| crystal | symmetry | system | theory | remark | result |
|---|---|---|---|---|---|
| gas-phase dissociative electron attachment e⁻ + MoEtCl → MoEt⁻ + Cl | - | - | r2SCAN-D4//ωB97X-D3(BJ) | not checked against measurements | thermodynamic threshold (T = 0 K) 4.07 eV |
| the gas-phase dissociation GaF2(OH) → GaF(OH) + F | - | - | ωB97M-V//ωB97X-D3(BJ) | not checked against measurements | D_0 5.18 eV |
| interstitial H in amorphous In-Ga-Zn oxide (In:Ga:Zn = 5:1:6) | - | 162-atom sample no. 3, Fermi level at the conduction band minimum, against ½H2 | DD-PBE0 | a learned potential made the glass; not checked against measurements; includes a lasting rearrangement of the glass | minimum formation energy across sites in the -1 charge state (O–H configuration with two electrons trapped nearby) -0.26 eV |
| ScF₃(100) (5-fold-coordinated site) | - | reaction Sc* + 3 F* + Al(CH3)3(g) → Sc vacancy + ScF2(CH3)(g) + AlF(CH3)2(g) at a top Sc atom (originally bonded to 5 F), surface area of 1.62 nm² per cell | HSE06-D3(BJ)//r2SCAN+rVV10 | r2SCAN+rVV10 missed its lab check on which materials etch; the vacancy's form may be peculiar to r2SCAN+rVV10 | energy change of the overall reaction per etched atom 6.32 eV |
| a-InGaZnO₄ with 6.9 OH/nm² | - | reaction O-ZrCl3* + H2O → O-ZrCl2(OH)* + HCl (co-reactant's ligand exchange; following O-H* + ZrCl4 → O-ZrCl3* + HCl; the grafted Zr is bonded to one O and one OH of the surface), A = 1.16 nm² per surface cell | r2SCAN+rVV10 | this method missed its lab check on barriers; a higher saddle may lie on the way; one patch of a glass that a learned potential made; other bonds change too; the reference surface relaxed to a lower form | E_a (relative to the adsorbed state) 1.14 eV; apparent barrier referenced to separated reactants 0.22 eV; activation energy of the reverse reaction starting from the adsorbed products 0.10 eV; energetic span δE, max(E_j − E_i) with state j after state i, desorption included 1.42 eV |
| Ta(NMe2)5 adsorbed on bare monoclinic HfO2(-111) | - | molecularly adsorbed at 0.76 per nm² | r2SCAN+rVV10 | partly dissociated, with a bond stretched by over 18% | shortest N(adsorbate)-Hf(surface) bond length 2.31 Å; shortest Ta(adsorbate)-O(surface) bond length 1.99 Å; largest change in Ta-N bond length on adsorption 0.437 Å; largest change in C-N bond length on adsorption 0.042 Å; largest change in C-H bond length on adsorption -0.010 Å |
| Ru(0001), with a quarter layer of O in hcp hollows (2×2) | - | surface Ru atom (bonded to O and 9 Ru, and to O of the adsorbate; 1.1 Å below the adsorbate-free surface's top heavy atom; one of 2 alike) beside intact adsorbed hexafluoroacetylacetone (enol), coverage 0.99 per nm² | PBEsol ΔSCF on r2SCAN+rVV10 geometries | its lab check passed, but had no case like this | Ru 3d5/2 binding energy (referenced to the Fermi level, calibrated to one measured line) 280.21 eV; E_B(Ru 3d5/2) − E_B(substrate Ru 3d5/2) 0.22 eV |
| the reaction Al(CH3CH(CH2)CH3)3* → Al(CH3CH(CH2)CH3)2* + CH3CH(CH2)CH3* on Al-terminated γ-TiAl(110) | - | - | RPBE//rev-vdW-DF2 | the reactant is unbound in this method, so this means little | intrinsic activation energy of the surface step, from the adsorbed reactant 0.07 eV |
| hydroxylated monoclinic ZrO₂(1̄11) facet bearing 4.5 bridging OH groups per square nanometer | - | reaction [C5H13O2Si]* + HfCl4 → Cl* + [C5H13O2Si]HfCl3* at a full inhibitor layer of trimethoxy(propyl)silane (bound by Si(nPr)(OMe)3 + H* → SiC5H13O2* + CH4O; 2.3 per nm²), A = 1.33 nm² per cell | ωB97M-V//r2SCAN+rVV10 | not checked against measurements; from a constrained structure, not a true saddle; the constraint may raise the top | transition-state energy referenced to the reactants at infinite separation 0.54 eV; activation energy E_a referenced to the adsorbed state 0.99 eV |
| initially unpassivated aluminum (111) surface with bromine adsorbed to an areal density of 10.9 atoms/nm² | - | removal of one surface atom as AlBr(g), surface area of 0.83 nm² per cell | RPBE//r2SCAN+rVV10 | not checked against measurements; a rebuilt layer, which a real surface needn't reach; an upper bound | removal energy at the easiest site found, with any ligands taken from the surface 1.28 eV |
| amorphous InGaZnO_x (In/Ga/Zn molar ratio 10/1/1) | - | O atom (bonded to 3 In; 2.90 Å from the defect) at interstitial H (charge -1; as a hydroxyl; nearest metals In at 2.4 Å, In at 2.5 Å, In at 2.6 Å, In at 2.7 Å and In at 2.9 Å) | HSE06 on r2SCAN geometries | such values missed their lab check; a learned potential made the glass; the structure isn't a minimum in HSE06; it may ionize in a larger cell; metals trap two of the electrons, and in HSE06 such forms are almost never as stable as charge +1; includes a lasting rearrangement of the glass | electric quadrupole coupling constant C_Q of the O-17 nucleus 5.81 MHz |
| gaseous SnH2F2⁻ | - | doublet, anion of: difluorodihydridotin | ωB97X-D3(BJ) | - | tin–hydrogen distance (centre to ligand) 1.738 Å; tin–fluorine distance (centre to ligand) 2.079 Å; F–Sn–F angle 167 °; F–Sn–H angle 94 °; H–Sn–H angle 109 ° |
| reaction Rh(cod)Cp(g) + 26 HCOOH(g) → Rh(s) + 39 CO(g) + 43/2 H2(g) + 13 H2O(g) | - | cod: 1,5-cyclooctadiene | ωB97M-V with measured sublimation enthalpies | this method missed its lab check | reaction enthalpy at 298 K 24.29 eV |
| layered hexagonal (held flat) GaN with Li on 2.08% of the cation sites and Zr on 4.17% of the cation sites | - | stress-free, one quasi-random Ga45Zr2LiN48 cell | PBEsol | not checked against measurements | energy above the wurtzite phase 390.1 meV per formula unit |
| aqueous Si-Sn scission with F⁻ as the etching species (Si(OH)₃-SnH₃ cluster for SiGeSn) | - | associative pathway, 3 additional explicit waters, etchant concentration 1 mol/L | r2SCAN-D4/SMD//B3LYP-D4 | this method missed its lab check; the change with temperature is unreliable | log10 of the Eyring rate constant per bond (s⁻¹) at 80 °C and 1 M etchant 6.7 |
| Re adatom on free-standing 1H-TaS₂ monolayer with a Ta monovacancy | - | - | r2SCAN+rVV10 on rev-vdW-DF2 geometries | not checked against measurements; the top is a crossing of two electronic states; a trap on the path costs more to leave; leaving the opening costs more; noisy, as this method makes the sheet falsely magnetic; this method shows no barrier at that structure | activation energy for penetration of the sheet from the site where it lands -0.10 eV |
| one additional O atom incorporated in an amorphous Ru₇₂B₂₈ matrix | - | most favorable site in a single supercell, 1.98, 1.98, 2.01 and 2.02 Å from nearby Ru atoms, zero-point energy not included | r²SCAN | not checked against measurements; a learned potential made the glass | solution energy per atom at the most stable site relative to triplet O₂ gas -0.66 eV |
| Ag segregated to the Σ11 (113)[11̄0] symmetric tilt GB in face-centred cubic Cu | - | on Cu sites, solute coverage 3.14 atoms/nm² | r²SCAN | - | shortest Ag–Cu interatomic distance 2.58 Å; Bader partial charge on the Ag solute -0.15 e; expansion normal to the boundary relative to the clean boundary 0.12 Å |
| Lu₂MgGe₂ | P4/mbm | r2SCAN lattice parameters and atomic positions | r²SCAN | - | areal ballistic conductance for transport normal to the (001) plane 0.288 ×10¹⁵ S/m²; areal ballistic conductance for transport normal to the (100) plane 0.195 ×10¹⁵ S/m²; areal ballistic conductance for transport normal to the (110) plane 0.184 ×10¹⁵ S/m²; areal ballistic conductance for transport normal to the (101) plane 0.275 ×10¹⁵ S/m²; areal ballistic conductance for transport normal to the (111) plane 0.264 ×10¹⁵ S/m² |
| adsorbed H₂S on clean anatase-TiO₂(001) | - | coverage 0.78 per nm², reacted: split into SH (on Ti) and H (on O), 1 S-H bond opened | HSE06-D3//r2SCAN+rVV10 | not checked against measurements; the real surface's reconstruction is left out; other products may be lower | energy of reactive adsorption from the gas phase, negative for exothermic adsorption -1.91 eV |
| aqueous cleavage of the B-O bond of [B(OH)2F-OSiH3]⁻ (a cluster model of borosilicate glass) by H3PO4 | - | explicit solvation by 3 extra waters, 1 molar etchant, dissociative channel | ωB97M-V/C-PCM//B3LYP-D4 | this method missed its lab check; the change with temperature is unreliable | log10 of the Eyring rate constant per bond (s⁻¹) at 80 °C and 1 M etchant 7.4; log10 of the Eyring rate constant per bond (s⁻¹) at 160 °C and 1 M etchant 6.6 |
| an extra La atom in amorphous SiO2 | - | charge +1, Fermi level at mid-gap, mean over cells' lowest sites | DD-PBE0 on r2SCAN geometries | not checked against measurements; a learned potential made the glass | solution energy relative to a free La atom -5.66 eV |
| gaseous AlH2(NEt2) | - | name: (diethylamido)dihydridoaluminium | binary-encounter-Bethe (BEB) theory on Hartree-Fock orbitals with an ωB97M-V threshold | not checked against measurements | total ionization cross section at an incident electron energy of 70 eV 16.6 Å²; total ionization cross section at an incident electron energy of 100 eV 16.1 Å²; total ionization cross section at an incident electron energy of 200 eV 12.6 Å²; total ionization cross section at an incident electron energy of 500 eV 7.27 Å²; total ionization cross section at an incident electron energy of 1000 eV 4.38 Å² |
| gas-phase dissociation SnH2(PMe3)⁻ (in loosely held pieces) → SnH(PMe3) + H⁻ | - | - | ωB97M-V//ωB97X-D3(BJ) | not checked against measurements | dissociation energy (T = 0 K) 2.25 eV |